Calculated properties

At the DFT-PBEsol level, In3Al2P4Sb in No. 160 shows a volume of 25 Å3/atom.
At the rVV10 level, InGa2TeSe2 in No. 8 shows a volume of 29 Å3/atom.
At the PET-MAD-S 1.6 (machine-learned potential) level, Cu2ZnGeTe2Se2 in No. 42 shows a volume of 24 Å3/atom.
According to DFT-HSE06, TiTaNi2Si4 in No. 25 has a volume of 13 Å3/atom.